Calculated properties

According to r2SCAN, a Na dopant on a Si site in 3C-silicon carbide (neutral, 3 unpaired electrons) has an on-site force constant of Na (softest direction) of 8.0 eV/Å², an on-site force constant of Na (intermediate direction) of 8.0 eV/Å² and an on-site force constant of Na (stiffest direction) of 8.1 eV/Å².